Simulation summary

| crystal | symmetry | functional | result |
|---|---|---|---|
| B1 NbC | - | r²SCAN | phonon-limited resistivity at 300 K along the best direction in r2SCAN 23.32 μΩ cm |
| HfTi5N5 | C2/m | r²SCAN | phonon-limited resistivity at 300 K along the best direction in r2SCAN 34.84 μΩ cm |
| MgTi4N5 | C2/m | r²SCAN | phonon-limited resistivity at 300 K along the best direction in r2SCAN 32.79 μΩ cm; ratio of the highest to the lowest resistivity by direction in r2SCAN 1.35; phonon-limited resistivity at 77 K by Ziman's formula in r2SCAN 2.93 μΩ cm; rise of the phonon-limited resistivity with temperature at 300 K in r2SCAN 0.442 % per K; Drude lifetime of the electrons at 300 K in r2SCAN 5.8 fs; plasma energy in r2SCAN 4.68 eV |
| ZrNbC2 | R-3m | r²SCAN | phonon-limited resistivity at 300 K along the best direction in r2SCAN 20.12 μΩ cm; ratio of the highest to the lowest resistivity by direction in r2SCAN 1.19; phonon-limited resistivity at 77 K by Ziman's formula in r2SCAN 2.07 μΩ cm; rise of the phonon-limited resistivity with temperature at 300 K in r2SCAN 0.450 % per K; Drude lifetime of the electrons at 300 K in r2SCAN 6.7 fs; plasma energy in r2SCAN 5.69 eV |